Simulation summary

formula, space group, method, energy of mixing from Fe3GaSi2 and Fe3AlSi2 in the P6/mmm structure [meV/atom], Poisson's ratio (Hill average), longitudinal speed of sound in a polycrystal [km/s], transverse speed of sound in a polycrystal [km/s], elastic Debye temperature [K]
hexagonal ordered Fe3Al0.5Ga0.5Si2, P6/mmm, r2SCAN, -0.770, 0.222, 7.131, 4.262, 591.5